DFT results

[sX-LDA] Al4CN2O (space group #121): theoretical band gap = 2.70 eV